Calculated properties

formula & space group & theory & result \\
\hline
ZrTi2N4 & Cmcm & HSE06 + spin-orbit coupling & Seebeck coefficient S$_{c}$ of the undoped material at room temperature 27 μV K⁻¹; Seebeck coefficient S$_{c}$ of the undoped material at 600 K 43 μV K⁻¹; Seebeck coefficient S$_{c}$ of the undoped material at 900 K 51 μV K⁻¹ \\
ordered BaTe$_{0.2}$Se$_{0.8}$ & Immm & r2SCAN + spin-orbit coupling & intrinsic S$_{aa}$(900 K) -656 μV K⁻¹; Seebeck coefficient along b at zero doping and T = 900 K -306 μV K⁻¹; Seebeck coefficient S$_{c}$ of the undoped material at 900 K -975 μV K⁻¹ \\